DFT results

formula & space group & functional & calculated absorption onset energy minus bandgap [eV] & photon energy at which the direct absorption coefficient reaches 10 μm⁻¹ [eV] & α_dir(589 nm) [per μm] & η_max of an ideal 0.5 μm thick solar cell (direct transitions only) [%] \\
\hline
Rb4AgAuAs2 & C2/m & r²SCAN+rVV10 shifted to the HSE06 gap & 0.49 & 2.41 & 0.48 & 18.8 \\